Computed values

With HSE06 on r2SCAN geometries, we obtain for an O atom (bonded to 3 Ga at 1.87 to 1.91 Å) in amorphous multicomponent oxide with In, Ga and Zn cations in a mole ratio of 2:3:1 (sample 5, generated by quenching, no defect introduced) (remark: such values missed their lab check; a learned potential made the glass) a ¹⁷O quadrupolar coupling constant C_Q of 5.97 MHz.

With r2SCAN meta-GGA, we obtain for an O atom (bonded to 1 In and 2 Ga at 1.84 to 2.04 Å) in amorphous indium-gallium oxide (1:5 In:Ga) (sample 3, generated by quenching, no defect introduced) (remark: such values missed their lab check; a learned potential made the glass) a ¹⁷O quadrupolar coupling constant C_Q of 5.16 MHz and an electric field gradient asymmetry parameter of 0.70.